Relaxed structures from a DFT study of the etch step (*O)SiF3 + SF4(g) → *OSF3 + SiF4(g) (SF4 breaking the last Si-O back bond; once the site has reacted with 1 HF) on α-quartz SiO2(0001) with 9.7 geminal silanols per nm²

They can include metastable forms, forms that only their symmetry keeps from distorting, and reference structures, such as a clean host or a free molecule. Many lattices were held, and may come from another functional. Learned potentials proposed many of the starting structures, and made any amorphous part.

A slab (7 F, 27 H, 82 O, 1 S and 35 Si atoms), relaxed in r2SCAN+rVV10 with the first 56 atoms held:
152
Lattice="12.8783 0 0 -6.4392 11.153 0 0 0 27.5" pbc="T T F"
O 4.898 0.035 6
H 0.004 0.703 6.009
O 0.299 1.628 6
H 8.283 2.296 6.009
O 8.578 3.221 6
H 3.683 3.89 6.009
O 3.978 4.815 6
H -0.916 5.483 6.009
O -0.621 6.408 6
H 7.363 7.076 6.009
O 7.658 8.001 6
H 2.764 8.669 6.009
O 3.058 9.595 6
H -1.836 10.263 6.009
H 6.634 0.006 6.192
H 2.035 1.599 6.192
H 10.314 3.192 6.192
H 5.714 4.786 6.192
H 1.115 6.379 6.192
H -3.484 7.972 6.192
H 4.794 9.565 6.192
O 7.541 0.274 6.441
O 2.942 1.867 6.441
O -1.658 3.46 6.441
O 6.621 5.053 6.441
O 2.022 6.647 6.441
O -2.578 8.24 6.441
O 5.701 9.833 6.441
Si 4.106 0.968 7.098
Si -0.493 2.562 7.098
Si 7.786 4.155 7.098
Si 3.187 5.748 7.098
Si -1.413 7.341 7.098
Si 6.866 8.935 7.098
Si 2.267 10.528 7.098
O 9.677 0.513 7.697
O 5.077 2.107 7.697
O 0.478 3.7 7.697
O 8.757 5.293 7.697
O 4.157 6.887 7.697
O -0.442 8.48 7.697
O -5.042 10.073 7.697
O -0.869 1.538 8.291
O 7.41 3.131 8.291
O 2.81 4.724 8.291
O -1.789 6.317 8.291
O 6.49 7.911 8.291
O 1.891 9.504 8.291
O -2.709 11.097 8.291
Si 10.744 0.739 8.89
Si 6.144 2.333 8.89
Si 1.545 3.926 8.89
Si -3.054 5.519 8.89
Si 5.225 7.113 8.89
Si 0.625 8.706 8.89
Si -3.974 10.299 8.89
O 4.823 10.47 9.445
O 6.605 0.909 9.488
O 10.312 4.099 9.469
O 5.689 5.699 9.506
O 1.104 7.295 9.498
O -3.478 8.885 9.475
O 2.056 2.543 9.565
O 10.051 1.566 10.087
O 5.469 3.164 10.1
O 0.838 4.775 10.077
O 9.156 6.374 10.104
O 4.468 7.934 10.05
O -0.064 9.54 10.094
O -4.655 11.148 10.08
Si 4.424 9.436 10.619
Si 1.751 1.463 10.744
Si 10.002 3.067 10.671
Si 5.402 4.654 10.705
Si 0.816 6.259 10.704
Si -3.753 7.88 10.71
Si -0.145 11.034 10.697
O 2.94 9.76 11.157
O 0.26 1.705 11.33
O 8.527 3.304 11.278
O 4.835 0.084 11.35
O 3.942 4.822 11.378
O -0.618 6.492 11.407
O 7.681 8.17 11.378
O -1.774 3.293 11.831
O 6.529 4.901 11.84
O 1.96 6.466 11.833
O -2.606 8.122 11.828
O 5.457 9.569 11.835
O 7.391 0.134 11.867
O 2.819 1.593 11.966
Si 7.843 4.191 12.44
Si 2.335 10.634 12.372
Si -0.466 2.599 12.458
Si 3.24 5.753 12.498
Si -1.327 7.43 12.524
Si 6.843 9.038 12.461
Si 4.119 0.844 12.589
O 9.808 0.609 12.876
O -5.159 10.315 12.901
O 0.578 3.717 12.977
O 8.903 5.265 12.998
O 4.322 6.815 13.024
O -0.241 8.488 13.088
O 5.138 1.963 13.187
O 2.067 9.681 13.645
H -5.541 10.842 13.618
O 7.411 3.26 13.684
O 6.484 8.114 13.74
O -0.868 1.726 13.756
O 2.763 4.904 13.8
O -1.839 6.572 13.792
O -2.634 10.981 13.792
Si 10.718 0.853 14.209
Si 6.212 2.388 14.315
Si 1.416 4.157 14.276
Si -3.081 5.669 14.292
Si 5.253 7.234 14.277
Si 0.837 8.836 14.251
O 1.564 7.56 14.928
O 4.931 10.695 14.851
H 1.727 1.974 15.034
O -2.339 4.43 15.025
O 5.946 5.928 14.998
F 1.866 0.437 15.137
O 6.937 1.217 15.14
H 1.072 6.731 15.132
H 4.509 9.85 15.092
H 6.71 0.252 15.209
O 9.837 1.785 15.23
O 1.9 2.925 15.225
H 10.169 3.53 15.156
H -0.432 4.961 15.246
O 0.523 5.167 15.192
H 6.905 6.05 15.169
Si -3.343 10.41 15.155
H 8.884 1.582 15.287
H 5.534 4.352 15.267
O 8.797 6.454 15.315
H 3.364 7.858 15.278
O 4.322 8.064 15.323
F -2.279 9.109 15.251
O 5.428 3.368 15.395
H -4.057 7.424 15.363
F -4.514 9.325 15.44
O 0.146 9.809 15.364
H -0.794 9.578 15.528
F -2.67 11.111 16.463
S 3.715 2.613 16.706
F 3.543 4.13 16.927
F 2.578 2.217 17.694
F 4.831 2.419 17.767

A slab (7 F, 27 H, 82 O, 1 S and 35 Si atoms), relaxed in r2SCAN+rVV10 with the first 56 atoms held:
152
Lattice="12.8783 0 0 -6.4392 11.153 0 0 0 27.5" pbc="T T F"
O 4.898 0.035 6
H 0.004 0.703 6.009
O 0.299 1.628 6
H 8.283 2.296 6.009
O 8.578 3.221 6
H 3.683 3.89 6.009
O 3.978 4.815 6
H -0.916 5.483 6.009
O -0.621 6.408 6
H 7.363 7.076 6.009
O 7.658 8.001 6
H 2.764 8.669 6.009
O 3.058 9.595 6
H -1.836 10.263 6.009
H 6.634 0.006 6.192
H 2.035 1.599 6.192
H 10.314 3.192 6.192
H 5.714 4.786 6.192
H 1.115 6.379 6.192
H -3.484 7.972 6.192
H 4.794 9.565 6.192
O 7.541 0.274 6.441
O 2.942 1.867 6.441
O -1.658 3.46 6.441
O 6.621 5.053 6.441
O 2.022 6.647 6.441
O -2.578 8.24 6.441
O 5.701 9.833 6.441
Si 4.106 0.968 7.098
Si -0.493 2.562 7.098
Si 7.786 4.155 7.098
Si 3.187 5.748 7.098
Si -1.413 7.341 7.098
Si 6.866 8.935 7.098
Si 2.267 10.528 7.098
O 9.677 0.513 7.697
O 5.077 2.107 7.697
O 0.478 3.7 7.697
O 8.757 5.293 7.697
O 4.157 6.887 7.697
O -0.442 8.48 7.697
O -5.042 10.073 7.697
O -0.869 1.538 8.291
O 7.41 3.131 8.291
O 2.81 4.724 8.291
O -1.789 6.317 8.291
O 6.49 7.911 8.291
O 1.891 9.504 8.291
O -2.709 11.097 8.291
Si 10.744 0.739 8.89
Si 6.144 2.333 8.89
Si 1.545 3.926 8.89
Si -3.054 5.519 8.89
Si 5.225 7.113 8.89
Si 0.625 8.706 8.89
Si -3.974 10.299 8.89
O 6.578 0.91 9.503
O 2.07 2.54 9.544
O 10.304 4.089 9.453
O 5.686 5.693 9.487
O 1.097 7.299 9.521
O -3.494 8.876 9.462
O 4.83 10.486 9.48
O 1.816 0 10.103
O 10.007 1.557 10.066
O 5.472 3.173 10.096
O 0.834 4.766 10.07
O 9.152 6.365 10.098
O 4.517 7.941 10.076
O -0.065 9.549 10.094
Si 9.959 3.056 10.643
Si 1.802 1.482 10.747
Si 5.408 4.663 10.7
Si 0.804 6.242 10.71
Si -3.755 7.869 10.696
Si 4.485 9.438 10.662
Si -0.113 11.035 10.726
O 3.008 9.705 11.243
O 8.494 3.324 11.26
O 0.324 1.736 11.364
O 3.95 4.839 11.374
O -0.651 6.443 11.384
O 7.682 8.125 11.378
O 4.911 0.074 11.49
O 7.484 0.146 11.825
O -1.822 3.248 11.803
O 6.535 4.949 11.828
O -2.597 8.128 11.794
O 2.907 1.664 11.928
O 1.931 6.43 11.861
O 5.551 9.595 11.857
Si -0.466 2.664 12.419
Si 7.874 4.274 12.412
Si 2.382 10.629 12.409
Si 3.222 5.72 12.514
Si -1.326 7.42 12.48
Si 6.904 8.997 12.499
Si 4.239 1.035 12.616
O 9.894 0.577 12.893
O 0.449 3.915 12.869
O 8.972 5.366 12.872
O 5.307 2.198 13.029
O -0.199 8.466 12.976
O -4.985 10.168 12.993
O 4.254 6.823 13.065
O 7.515 3.44 13.744
O 2.033 9.718 13.697
O -0.819 1.814 13.761
O 2.752 4.804 13.782
O -1.845 6.661 13.814
O 6.505 8.045 13.761
H -5.186 10.596 13.831
O 3.922 0.225 14.008
Si 10.795 0.889 14.212
Si 1.335 4.158 14.2
Si -3.079 5.694 14.235
Si 0.78 8.843 14.213
Si 6.343 2.456 14.269
Si 5.225 7.21 14.296
O 7.173 1.161 14.783
O 1.599 2.726 14.928
O 5.072 10.76 14.866
H 0.794 2.191 15.004
O -2.339 4.451 14.952
O 5.789 5.87 15.031
H 8.433 7.282 15.043
O 1.511 7.628 14.984
H -1.03 9.901 14.96
H 6.793 0.302 15.065
H 10.158 3.56 15.109
H 4.625 9.929 15.111
H 8.929 1.577 15.211
O 9.886 1.791 15.227
O 0.532 5.186 15.184
H 1.055 6.779 15.188
O -0.108 9.778 15.222
H -0.426 5.015 15.253
H 6.736 5.866 15.252
O 8.775 6.413 15.289
H 3.38 7.953 15.307
O 4.341 8.138 15.316
F 2.151 0.129 15.54
O 5.555 3.086 15.535
H 5.307 4.023 15.467
S 3.436 1.054 15.561
F 4.392 0.039 16.283
F 6.782 8.362 16.733
F 2.96 1.558 17.067
F 4.808 9.65 17.769
Si 5.765 8.429 17.928
F 4.963 7.095 18.027
F 6.595 8.614 19.239

A slab (7 F, 27 H, 82 O, 1 S and 35 Si atoms), relaxed in r2SCAN+rVV10 with the first 56 atoms held:
152
Lattice="12.8783 0 0 -6.4392 11.153 0 0 0 27.5" pbc="T T F"
O 4.898 0.035 6
H 0.004 0.703 6.009
O 0.299 1.628 6
H 8.283 2.296 6.009
O 8.578 3.221 6
H 3.683 3.89 6.009
O 3.978 4.815 6
H -0.916 5.483 6.009
O -0.621 6.408 6
H 7.363 7.076 6.009
O 7.658 8.001 6
H 2.764 8.669 6.009
O 3.058 9.595 6
H -1.836 10.263 6.009
H 6.634 0.006 6.192
H 2.035 1.599 6.192
H 10.314 3.192 6.192
H 5.714 4.786 6.192
H 1.115 6.379 6.192
H -3.484 7.972 6.192
H 4.794 9.565 6.192
O 7.541 0.274 6.441
O 2.942 1.867 6.441
O -1.658 3.46 6.441
O 6.621 5.053 6.441
O 2.022 6.647 6.441
O -2.578 8.24 6.441
O 5.701 9.833 6.441
Si 4.106 0.968 7.098
Si -0.493 2.562 7.098
Si 7.786 4.155 7.098
Si 3.187 5.748 7.098
Si -1.413 7.341 7.098
Si 6.866 8.935 7.098
Si 2.267 10.528 7.098
O 9.677 0.513 7.697
O 5.077 2.107 7.697
O 0.478 3.7 7.697
O 8.757 5.293 7.697
O 4.157 6.887 7.697
O -0.442 8.48 7.697
O -5.042 10.073 7.697
O -0.869 1.538 8.291
O 7.41 3.131 8.291
O 2.81 4.724 8.291
O -1.789 6.317 8.291
O 6.49 7.911 8.291
O 1.891 9.504 8.291
O -2.709 11.097 8.291
Si 10.744 0.739 8.89
Si 6.144 2.333 8.89
Si 1.545 3.926 8.89
Si -3.054 5.519 8.89
Si 5.225 7.113 8.89
Si 0.625 8.706 8.89
Si -3.974 10.299 8.89
O 6.628 0.91 9.478
O 2.05 2.519 9.504
O 10.294 4.108 9.508
O 5.709 5.692 9.471
O 1.084 7.284 9.494
O -3.487 8.886 9.481
O 4.799 10.469 9.462
O 10.052 1.57 10.087
O 5.481 3.162 10.104
O 0.857 4.759 10.093
O 9.136 6.385 10.093
O 4.517 7.935 10.082
O -0.066 9.533 10.089
O -4.655 11.135 10.091
Si 1.74 1.473 10.697
Si 10.001 3.059 10.706
Si 5.439 4.665 10.688
Si 0.828 6.25 10.71
Si -3.733 7.88 10.721
Si 4.458 9.437 10.657
Si -0.129 11.029 10.678
O 2.979 9.697 11.244
O 4.83 0.093 11.285
O 0.261 1.692 11.305
O 3.976 4.853 11.342
O 8.538 3.268 11.355
O -0.592 6.447 11.446
O 7.753 8.221 11.478
O -1.751 3.268 11.848
O 6.574 4.93 11.806
O 1.986 6.484 11.813
O -2.552 8.099 11.796
O 5.544 9.636 11.829
O 7.394 0.088 11.86
O 2.829 1.656 11.888
Si 2.312 10.579 12.425
Si 4.137 0.924 12.481
Si -0.441 2.572 12.468
Si 7.852 4.212 12.481
Si 3.271 5.773 12.467
Si -1.325 7.382 12.547
Si 6.863 9.046 12.54
O 9.779 0.562 12.919
O 0.63 3.654 12.995
O 8.95 5.265 13.007
O 4.327 6.857 13
O 5.192 1.993 13.064
O -0.294 8.489 13.12
O -5.194 10.367 13.114
H -5.81 11.046 13.444
O -0.822 1.599 13.707
O 2.822 4.883 13.742
O 1.995 9.649 13.707
O -2.682 11.082 13.698
O 7.352 3.356 13.753
O -1.827 6.554 13.834
O 6.455 8.132 13.797
Si 10.738 0.785 14.216
Si 6.175 2.396 14.291
Si 1.559 4.022 14.267
Si -2.977 5.511 14.312
Si 5.246 7.191 14.297
F -3.769 8.711 14.348
Si 0.767 8.792 14.307
Si -3.575 10.232 14.706
O -2.055 4.251 14.785
O 4.945 10.609 14.83
O 6.024 5.926 14.942
O 7.019 1.212 14.989
O 2.279 2.739 14.967
O 1.478 7.491 14.955
H 10.406 3.43 15.122
H 4.508 9.785 15.114
H 6.701 0.317 15.243
H 4.269 3.164 15.153
H -0.309 4.719 15.237
H 5.605 5.092 15.217
H 1.036 6.64 15.162
H 8.946 1.594 15.279
O 9.913 1.728 15.266
O 0.655 4.905 15.299
H 3.353 7.785 15.325
O 5.222 3.221 15.353
H 8.05 6.162 15.374
O 4.304 8.003 15.356
O 0.082 9.768 15.422
O 8.993 6.014 15.542
F -4.717 10.989 15.49
H 1.982 2.415 15.83
H -0.809 9.598 15.761
F -2.556 10.037 15.957
S 4.131 1.285 17.533
F 2.574 2.029 17.597
F 5.621 0.584 17.671
F 4.629 2.441 18.441
F 3.604 0.288 18.599

A slab (7 F, 27 H, 82 O, 1 S and 35 Si atoms), relaxed in r2SCAN+rVV10 with the first 56 atoms held:
152
Lattice="12.8783 0 0 -6.4392 11.153 0 0 0 27.5" pbc="T T F"
O 4.898 0.035 6
H 0.004 0.703 6.009
O 0.299 1.628 6
H 8.283 2.296 6.009
O 8.578 3.221 6
H 3.683 3.89 6.009
O 3.978 4.815 6
H -0.916 5.483 6.009
O -0.621 6.408 6
H 7.363 7.076 6.009
O 7.658 8.001 6
H 2.764 8.669 6.009
O 3.058 9.595 6
H -1.836 10.263 6.009
H 6.634 0.006 6.192
H 2.035 1.599 6.192
H 10.314 3.192 6.192
H 5.714 4.786 6.192
H 1.115 6.379 6.192
H -3.484 7.972 6.192
H 4.794 9.565 6.192
O 7.541 0.274 6.441
O 2.942 1.867 6.441
O -1.658 3.46 6.441
O 6.621 5.053 6.441
O 2.022 6.647 6.441
O -2.578 8.24 6.441
O 5.701 9.833 6.441
Si 4.106 0.968 7.098
Si -0.493 2.562 7.098
Si 7.786 4.155 7.098
Si 3.187 5.748 7.098
Si -1.413 7.341 7.098
Si 6.866 8.935 7.098
Si 2.267 10.528 7.098
O 9.677 0.513 7.697
O 5.077 2.107 7.697
O 0.478 3.7 7.697
O 8.757 5.293 7.697
O 4.157 6.887 7.697
O -0.442 8.48 7.697
O -5.042 10.073 7.697
O -0.869 1.538 8.291
O 7.41 3.131 8.291
O 2.81 4.724 8.291
O -1.789 6.317 8.291
O 6.49 7.911 8.291
O 1.891 9.504 8.291
O -2.709 11.097 8.291
Si 10.744 0.739 8.89
Si 6.144 2.333 8.89
Si 1.545 3.926 8.89
Si -3.054 5.519 8.89
Si 5.225 7.113 8.89
Si 0.625 8.706 8.89
Si -3.974 10.299 8.89
O 6.626 0.912 9.48
O 2.055 2.525 9.513
O 10.314 4.102 9.477
O 5.697 5.693 9.485
O 1.093 7.298 9.524
O -3.486 8.885 9.478
O 4.8 10.47 9.464
O 10.031 1.562 10.076
O 5.478 3.161 10.105
O 0.852 4.767 10.085
O 9.143 6.379 10.097
O 4.501 7.932 10.073
O -0.072 9.546 10.086
O -4.644 11.142 10.093
Si 4.443 9.432 10.648
Si 1.75 1.477 10.708
Si 9.976 3.059 10.665
Si 5.42 4.66 10.696
Si 0.829 6.247 10.727
Si -3.738 7.878 10.718
Si -0.125 11.039 10.688
O 2.962 9.695 11.231
O 4.853 0.129 11.331
O 0.263 1.702 11.303
O 8.504 3.307 11.264
O 3.956 4.828 11.354
O -0.602 6.451 11.445
O 7.734 8.205 11.449
O -1.807 3.244 11.836
O 6.544 4.929 11.828
O -2.567 8.105 11.805
O 5.514 9.611 11.831
O 7.408 0.105 11.861
O 2.834 1.671 11.905
O 1.974 6.443 11.855
Si -0.473 2.591 12.436
Si 7.854 4.215 12.438
Si 2.32 10.584 12.419
Si 4.153 0.971 12.519
Si 3.256 5.717 12.509
Si -1.335 7.384 12.547
Si 6.856 9.04 12.516
O 9.81 0.55 12.91
O 0.539 3.739 12.931
O 8.949 5.272 12.963
O -5.202 10.362 13.045
O 5.188 2.042 13.135
O 4.317 6.788 13.057
O -0.291 8.481 13.119
H -5.824 11.021 13.396
O -0.809 1.634 13.711
O 7.434 3.297 13.689
O 1.996 9.66 13.704
O -2.67 11.126 13.738
O 2.796 4.799 13.768
O -1.848 6.565 13.835
O 6.465 8.119 13.774
Si 10.759 0.79 14.21
Si 1.46 4.029 14.229
Si 6.244 2.41 14.317
Si -3.009 5.521 14.289
Si 5.271 7.179 14.312
Si 0.779 8.784 14.297
F -3.698 8.795 14.504
O -2.092 4.261 14.774
Si -3.488 10.315 14.824
O 4.993 10.629 14.827
O 1.946 2.645 14.947
O 7.027 1.178 15.008
O 6.066 5.95 14.992
O 1.493 7.495 14.957
H 1.264 1.975 15.084
H 10.37 3.441 15.111
H 1.049 6.631 15.129
H 4.571 9.79 15.098
H 6.704 0.267 15.189
H -0.359 4.801 15.222
O 0.605 4.99 15.238
H 5.693 5.075 15.231
H 8.955 1.561 15.278
O 9.919 1.714 15.263
H 7.993 6.138 15.344
H 3.389 7.81 15.331
O 5.483 3.358 15.404
O 4.338 8.032 15.352
O 0.087 9.759 15.414
O 8.946 6.031 15.503
F -4.737 11.036 15.472
H -0.777 9.564 15.799
F -2.511 10.244 16.094
H 5.16 2.97 16.234
S 2.666 2.089 17.605
F 4.405 2.275 17.631
F 2.6 3.641 17.639
F 1.026 2.047 17.73
F 2.768 1.791 19.128

A slab (3 F, 27 H, 82 O, 1 S and 34 Si atoms), relaxed in r2SCAN+rVV10 with the first 56 atoms held:
147
Lattice="12.8783 0 0 -6.4392 11.153 0 0 0 27.5" pbc="T T F"
O 4.898 0.035 6
H 0.004 0.703 6.009
O 0.299 1.628 6
H 8.283 2.296 6.009
O 8.578 3.221 6
H 3.683 3.89 6.009
O 3.978 4.815 6
H -0.916 5.483 6.009
O -0.621 6.408 6
H 7.363 7.076 6.009
O 7.658 8.001 6
H 2.764 8.669 6.009
O 3.058 9.595 6
H -1.836 10.263 6.009
H 6.634 0.006 6.192
H 2.035 1.599 6.192
H 10.314 3.192 6.192
H 5.714 4.786 6.192
H 1.115 6.379 6.192
H -3.484 7.972 6.192
H 4.794 9.565 6.192
O 7.541 0.274 6.441
O 2.942 1.867 6.441
O -1.658 3.46 6.441
O 6.621 5.053 6.441
O 2.022 6.647 6.441
O -2.578 8.24 6.441
O 5.701 9.833 6.441
Si 4.106 0.968 7.098
Si -0.493 2.562 7.098
Si 7.786 4.155 7.098
Si 3.187 5.748 7.098
Si -1.413 7.341 7.098
Si 6.866 8.935 7.098
Si 2.267 10.528 7.098
O 9.677 0.513 7.697
O 5.077 2.107 7.697
O 0.478 3.7 7.697
O 8.757 5.293 7.697
O 4.157 6.887 7.697
O -0.442 8.48 7.697
O -5.042 10.073 7.697
O -0.869 1.538 8.291
O 7.41 3.131 8.291
O 2.81 4.724 8.291
O -1.789 6.317 8.291
O 6.49 7.911 8.291
O 1.891 9.504 8.291
O -2.709 11.097 8.291
Si 10.744 0.739 8.89
Si 6.144 2.333 8.89
Si 1.545 3.926 8.89
Si -3.054 5.519 8.89
Si 5.225 7.113 8.89
Si 0.625 8.706 8.89
Si -3.974 10.299 8.89
O 4.794 10.462 9.449
O 6.614 0.905 9.475
O 10.303 4.108 9.502
O 5.702 5.695 9.484
O 1.085 7.277 9.457
O -3.48 8.895 9.497
O 2.056 2.538 9.557
O 10.086 1.577 10.102
O 5.472 3.157 10.108
O 0.855 4.77 10.09
O 9.146 6.377 10.094
O 4.468 7.93 10.052
O -0.054 9.531 10.102
O -4.669 11.15 10.069
Si 4.411 9.429 10.631
Si 1.727 1.463 10.726
Si 10.041 3.071 10.718
Si 5.43 4.662 10.695
Si 0.831 6.267 10.69
Si -3.759 7.87 10.718
Si -0.117 11.029 10.683
O 2.932 9.731 11.2
O 4.843 0.079 11.312
O 0.265 1.704 11.352
O 8.574 3.259 11.363
O 3.975 4.851 11.371
O -0.593 6.491 11.415
O 7.676 8.149 11.392
O -1.701 3.32 11.848
O 6.579 4.902 11.802
O 2.009 6.541 11.761
O -2.611 8.097 11.838
O 5.463 9.579 11.829
O 7.391 0.133 11.866
O 2.809 1.575 11.95
Si 3.29 5.852 12.447
Si 2.32 10.62 12.406
Si 4.126 0.865 12.508
Si -0.416 2.605 12.516
Si 7.847 4.177 12.484
Si -1.332 7.4 12.538
Si 6.837 9.031 12.46
O -5.152 10.328 12.848
O 9.8 0.586 12.901
O 4.393 6.918 12.929
O 8.918 5.24 13.034
O 0.705 3.625 13.073
O -0.281 8.498 13.099
O 5.1 1.879 13.254
H -5.614 10.978 13.401
O 7.322 3.282 13.716
O 2.002 9.698 13.69
O -2.604 10.811 13.668
O -0.861 1.681 13.76
O 2.798 5.078 13.771
O -1.818 6.533 13.801
O 6.511 8.181 13.79
Si 10.722 0.822 14.228
Si 1.577 4.178 14.325
Si -3.013 5.565 14.319
Si 5.286 7.232 14.256
Si 0.778 8.833 14.283
Si 6.135 2.426 14.388
F 1.941 0.676 14.792
S -3.472 10.343 14.834
O -2.133 4.311 14.874
O 6.055 5.964 14.898
O 4.937 10.654 14.851
O 1.489 7.562 14.971
H 1.033 6.702 15.146
F -2.473 9 15.083
H 4.511 9.811 15.092
O 6.945 1.275 15.178
O 2.383 3.107 15.233
H 10.334 3.473 15.172
H -0.368 4.867 15.193
O 0.583 5.106 15.227
H 5.634 5.118 15.159
H 6.661 0.344 15.314
H 8.897 1.584 15.308
O 9.858 1.745 15.265
H 2.106 2.174 15.264
H 4.28 3.286 15.35
O 5.252 3.41 15.344
H 7.994 6.231 15.325
H 3.373 7.806 15.278
O 4.323 8.033 15.304
O 0.064 9.814 15.387
O 8.955 6.236 15.465
H -0.813 9.519 15.671
F -2.726 11.048 16.048

A slab (3 F, 27 H, 82 O, 1 S and 34 Si atoms), relaxed in r2SCAN+rVV10 with the first 56 atoms held:
147
Lattice="12.8783 0 0 -6.4392 11.153 0 0 0 27.5" pbc="T T F"
O 4.898 0.035 6
H 0.004 0.703 6.009
O 0.299 1.628 6
H 8.283 2.296 6.009
O 8.578 3.221 6
H 3.683 3.89 6.009
O 3.978 4.815 6
H -0.916 5.483 6.009
O -0.621 6.408 6
H 7.363 7.076 6.009
O 7.658 8.001 6
H 2.764 8.669 6.009
O 3.058 9.595 6
H -1.836 10.263 6.009
H 6.634 0.006 6.192
H 2.035 1.599 6.192
H 10.314 3.192 6.192
H 5.714 4.786 6.192
H 1.115 6.379 6.192
H -3.484 7.972 6.192
H 4.794 9.565 6.192
O 7.541 0.274 6.441
O 2.942 1.867 6.441
O -1.658 3.46 6.441
O 6.621 5.053 6.441
O 2.022 6.647 6.441
O -2.578 8.24 6.441
O 5.701 9.833 6.441
Si 4.106 0.968 7.098
Si -0.493 2.562 7.098
Si 7.786 4.155 7.098
Si 3.187 5.748 7.098
Si -1.413 7.341 7.098
Si 6.866 8.935 7.098
Si 2.267 10.528 7.098
O 9.677 0.513 7.697
O 5.077 2.107 7.697
O 0.478 3.7 7.697
O 8.757 5.293 7.697
O 4.157 6.887 7.697
O -0.442 8.48 7.697
O -5.042 10.073 7.697
O -0.869 1.538 8.291
O 7.41 3.131 8.291
O 2.81 4.724 8.291
O -1.789 6.317 8.291
O 6.49 7.911 8.291
O 1.891 9.504 8.291
O -2.709 11.097 8.291
Si 10.744 0.739 8.89
Si 6.144 2.333 8.89
Si 1.545 3.926 8.89
Si -3.054 5.519 8.89
Si 5.225 7.113 8.89
Si 0.625 8.706 8.89
Si -3.974 10.299 8.89
O 6.642 0.912 9.466
O 2.065 2.538 9.547
O 10.314 4.101 9.469
O 5.692 5.693 9.495
O 1.098 7.304 9.527
O -3.484 8.885 9.474
O 4.794 10.467 9.461
O 10.042 1.567 10.081
O 5.473 3.153 10.109
O 0.847 4.775 10.078
O 9.138 6.378 10.094
O 4.474 7.93 10.056
O -0.076 9.547 10.083
O -4.641 11.15 10.089
Si 4.415 9.427 10.639
Si 1.732 1.473 10.726
Si 9.995 3.067 10.669
Si 5.411 4.655 10.701
Si 0.826 6.25 10.727
Si -3.764 7.88 10.71
Si -0.113 11.041 10.669
O 2.929 9.711 11.207
O 4.851 0.147 11.288
O 0.252 1.717 11.307
O 8.519 3.31 11.269
O 3.948 4.815 11.365
O -0.612 6.468 11.431
O 7.693 8.207 11.405
O -1.786 3.282 11.829
O 6.533 4.906 11.837
O -2.6 8.11 11.807
O 5.458 9.578 11.841
O 7.387 0.117 11.866
O 1.969 6.444 11.861
O 2.812 1.632 11.956
Si 7.857 4.211 12.439
Si 2.309 10.594 12.411
Si 4.177 0.98 12.478
Si -0.466 2.607 12.456
Si 3.251 5.715 12.518
Si -1.352 7.399 12.53
Si 6.844 9.066 12.49
O 9.788 0.554 12.919
O -5.198 10.375 12.94
O 0.567 3.734 12.951
O 8.928 5.286 12.969
O 4.328 6.784 13.047
O 5.179 2.026 13.149
O -0.293 8.5 13.08
H -5.697 10.942 13.545
O -2.584 10.928 13.633
O -0.854 1.668 13.708
O 7.445 3.28 13.689
O 1.972 9.663 13.69
O 2.79 4.815 13.787
O -1.855 6.585 13.823
O 6.481 8.145 13.764
Si 10.749 0.809 14.213
Si 6.246 2.418 14.322
Si 1.435 4.067 14.282
Si -3.037 5.572 14.291
Si 5.283 7.206 14.293
Si 0.761 8.776 14.271
O -2.145 4.314 14.814
F -3.192 9.078 14.81
O 4.985 10.652 14.839
O 7.021 1.164 14.99
O 6.083 5.989 14.993
O 1.452 7.531 15.016
H 10.332 3.476 15.125
H 1.02 6.635 15.118
H 4.566 9.804 15.085
S -2.806 10.615 15.107
H 6.648 0.289 15.21
H 2.575 2.286 15.223
O 1.739 2.783 15.182
H -0.412 4.915 15.174
O 0.546 5.123 15.167
H 5.711 5.114 15.227
H 8.933 1.566 15.267
O 9.894 1.725 15.267
H 7.957 6.208 15.321
H 3.385 7.824 15.294
O 4.333 8.052 15.326
O 5.535 3.411 15.408
O -0.046 9.705 15.384
F -4.305 10.968 15.386
F 3.918 1.341 15.505
O 8.92 6.177 15.462
H 4.79 2.994 15.862
H 0.011 9.394 16.293
